DFT results

[HSE] Ir3Ni (I4/mmm), (100) surface, 5.6 Å film: calculated band gap = 0.00 eV
[HSE] ZrPd2Al5, (100) film, about 10 Å thick (on the ordered crystal's own axes), with Cd for the outermost Al: calculated band gap = 0.00 eV
[HSE12] SnNi2Y2(010) surface (Immm), 8.3 Å film: calculated band gap = 0.00 eV
[vdW-DF2] Ni3Pd(11-20) surface (R-3m), 6.4 Å film: calculated band gap = 0.00 eV
[MS0] ordered PbS0.5Te0.5(11-20) surface (R3m), 8.5 Å film: calculated band gap = 1.45 eV
[HSE] ZnSrAsF (P4/nmm): calculated band gap = 1.54 eV
[AK13] ordered KIn0.25Ga0.75S2 (P1): calculated band gap = 3.65 eV
[HSE] SrGe2I5Br (Cm): calculated band gap = 2.93 eV
[PBEsol+D3] AgK4Cl5 (I4): calculated band gap = 3.11 eV
[GGA-PBEsol] CaGeO3(001) surface (C2/c), 8.0 Å film: calculated band gap = 2.10 eV
[DFT-LDA] V2SnPtSe8 (C2/m), 2D slab, 2 layers: calculated band gap = 0.00 eV
[GLLB-SC] Ge2SeTe (Pmc21), sheet, 1 layer: calculated band gap = 1.52 eV